DFT results

FeB-type hafnium monosilicide (No. 62)
functional: WC
DOS near E_F (about ±0.2 eV): 0.226 states/eV per atom